Computed values

At the r2SCAN on r2SCAN+rVV10 geometries level, a surface Ga atom (bonded to 3 As, and to Si of the adsorbate; 0.2 Å below the adsorbate-free surface's top heavy atom) beside the adsorbed product of the step Si2Cl6 → SiCl3* + SiCl3* (SiCl3 = trichlorosilyl) on GaAs(110) (clean surface) (0.74 nm⁻² coverage) (remark: the product may have lower forms) shows a Bader charge on Ga in the ground state of 0.61 e and a Q_Bader of Ga (final state, incl. core-hole charge) of 0.47 e.